Calculated properties

formula	case	functional	remark	result
alpha-Ge	substitutional cadmium (Cd_Ge), most favourable atomic arrangement for each defect charge	DD-r²SCAN	-	one third of the trace of the isotropic elastic dipole tensor, Tr(P)/3, in the -2 charge state with the Fermi energy at the valence-band edge (positive if the defect expands the lattice) 5.8 eV
3C-GaP	substitutional vanadium on the gallium site, most favourable atomic arrangement for each defect charge	DD-r²SCAN	not checked against measurements	principal value of the isotropic elastic dipole tensor, P, for q = 0 (positive = expansive) 1.4 eV